{"formula": "zinc selenide", "case": "film with its surfaces parallel to the (110) planes, ca. 10 Å thick", "xc": "PBE+D3", "ionization energy [eV]": 5.69}
{"formula": "lead telluride", "case": "film with its surfaces parallel to the (001) planes, ca. 10 Å thick", "xc": "DFT-PBEsol", "ionization energy [eV]": 4.53}